Formula, Case, Theory, Remark, Vertical ionization energy [eV], Adiabatic ionization energy [eV], Vertical electron affinity [eV], Adiabatic electron affinity [eV], Anion vertical detachment energy [eV]
gaseous PCl, name: phosphorus monochloride, r2SCAN-D4//ωB97X-D3(BJ), not checked against measurements, 9.42, 9.31, 0.91, 1.06, 1.18